Calculated properties

DFT-r2SCAN gives the (110) surface of zinc-blende MgSe in F-43m (8.4 Å film) an ionization energy of 6.52 eV. DFT-r2SCAN gives ordered Mg0.5Zn0.5In0.5Al1.5O4 in Cm (remark: doubtful: it includes the strain energy of another functional's geometry) a formation energy of -2.69 eV per atom. rSCAN predicts that an ordered Cd0.5Hg0.5Te(11-20) slab in P3m1 (6.9 Å thick layer) has an ionization energy of 5.57 eV. DFT-PBEsol gives a PdNiGe2(010) slab in P21/m (3.5 Å thick layer) a mean distance to the nearest neighbour of 2.399 Å, a distance between the film's outermost nuclei of 2.675 Å and a shortest distance between two atoms of 2.361 Å. DFT-r2SCAN gives a PbSnSe2(11-20) slab in R-3m (8.5 Å thick layer) a theoretical smallest direct gap of 1.046 eV. DFT-PBEsol predicts that a Na2CdPb(110) slab in F-43m (5.3 Å thick layer) has a work function of 2.84 eV. DFT-r2SCAN predicts that an ordered Cd0.5Zn0.5Te(11-20) slab in P3m1 (13.3 Å thick layer) has an electron affinity of 3.56 eV. Experimentally, bulk SnSe2 (P-3m1) has a band gap of 1.02 eV. DFT (LDA) predicts that an ultrathin sheet of CdI2-type SnSe2 (2-layer slab) has a theoretical band gap of 0.50 eV. r²SCAN+rVV10 predicts that a Br dopant on a Se site (next to 2 Sn and 1 V) in VSnSe4 in P2/m (with 25% bromine) (remark: doubtful: it relaxed to a cell whose proportions differ from the given one's by over 8%) has a density of states within about 0.4 eV of the Fermi level of 0.256 states/eV per atom, a spin polarisation near the Fermi level of 70.88 %, a net spin moment of the cell of 1.996 μB and a largest spin moment on one atom of 1.874 μB. DFT-PBE gives hexagonal YSi2 a density of states within about 0.4 eV of the Fermi level of 0.535 states/eV per atom. optB86b-vdW predicts that an ultrathin sheet of CdI2-type HfS2 (2-layer slab) has an electron affinity of 5.34 eV. DFT-r2SCAN predicts that Sn4GeC3 in P-43m (remark: doubtful: it includes the strain energy of another functional's geometry) has an energy of mixing from SnGe and SnC in the F-43m structure of 228.2 meV/atom. DFT (LDA) gives WNbS2Se2 in P3m1 (remark: doubtful) a density of states within about 0.4 eV of the Fermi level of 0.389 states/eV per atom. PET-OMAD-S (machine-learned potential) predicts that Zr2OsCu in P4/mmm has a formation energy of -0.31 eV per atom. DFT-PBEsol predicts that a RuCoZnGe(110) slab in F-43m (6.2 Å thick layer) has a density of states within about 0.2 eV of the Fermi level of 1.013 states/eV per atom. DFT-PBEsol gives LiAgF2 in R-3m a lattice constant a of 2.952 Å, a lattice constant c of 18.63 Å, a density of 5.412 g/cm³, a mean distance to the nearest neighbour of 2.017 Å and a shortest distance between two atoms of 2.007 Å. PET-OMAD-S (machine-learned potential) predicts that the (001) surface of anhydrite (CaSO4) in Cmcm (7.0 Å film) has a surface energy of 0.34 J/m². PBEsol+D3 predicts that a thortveitite-type In2Ge2O7(110) slab (10.6 Å thick layer) has an electron affinity of 5.88 eV. rev-vdW-DF2 predicts that an ultrathin sheet of CoTe2 in P-3m1 (1-layer) has a density of states within about 0.2 eV of the Fermi level of 0.609 states/eV per atom. PBE+D3(BJ) predicts that a Sc dopant on a Mo site (site 2 of 4) in ordered MoSe0.75S1.25 in Cm (with 12.5% scandium) (remark: doubtful: the moment doesn't fit the electron count, so bands are partly filled on this k-mesh) has a theoretical gap between filled and empty levels of 0.000 eV and a theoretical widest gap near the Fermi level of 0.274 eV. DFT-PBE predicts that ordered Al0.5In0.5GaZnO4 in Pm (remark: doubtful: it includes the strain energy of another functional's geometry) has an energy of mixing from InGaZnO4 and AlGaZnO4 in the R3m structure of -10.01 meV/atom. PBEsol+D3(BJ) gives a Te dopant on an As site in ordered AlAs0.5Sb0.5 in P-4m2 (1 out of 8) (remark: doubtful: it includes the strain energy of another functional's geometry) a substitution energy of 0.88 eV. DFT-r2SCAN predicts that the (100) surface of LiSc in P4/nmm (6.4 Å film) has a density of states within about 0.2 eV of the Fermi level of 1.029 states/eV per atom. GLLB-SC predicts that a sheet of SnPtS4 has an electron effective mass of 0.54 electron masses.